r2SCAN+rVV10 predicts that Ti2AsSe2 (space group R-3m) has a layer strain when freed of 0.0 %, a layer spacing in the crystal of 9.05 Å and a shortest contact between layers of 3.65 Å. r2SCAN gives the (010) surface of Ni5Fe (space group Cmmm) (top layer 2 Ni, then FeNi) a moment within spheres of topmost atoms (Ni) of 0.85 μB and a moment within spheres of topmost atoms (Fe) of 3.11 μB. r2SCAN+rVV10 predicts that the neutral Ga vacancy (V_Ga) in Ga2SiTe (space group I-42d) (Ga-rich) has a defect formation energy of 2.35 eV. r2SCAN predicts that the (100) surface of CsBeAsO4 (space group Pna21) (ending in half a plane of Cs2O2 over BeAs, 2 O, O, O, 2 O, BeAs and Cs2O2, from the bulk band edges) has an ionization potential of 5.83 eV. r2SCAN+U gives the (112) surface of triclinic perovskite bismuth nickel oxide (top layer O, then O and 2 O) a surface energy of 0.91 J/m². r2SCAN+rVV10 with HSE06 band edges gives substitutional Li on the Mg site (Li_Mg) in chalcopyrite SnMgSb2 a transition level above valence band (0/-1) of 0.02 eV and a transition level below conduction band (0/-1) of 1.00 eV. HSE06 gives the (10-10) surface of barium gallate (space group P6_322) (top layer Ga2O3, then Ga2O3, from the bulk band edges) an ionization potential of 7.86 eV. r2SCAN predicts that a H–H defect pair (H_i–H_i) in cubic scandium sesquioxide (space group Ia-3) has a transition level above valence band (+2/0) of 2.59 eV and a transition level above valence band (0/-2) of 3.30 eV.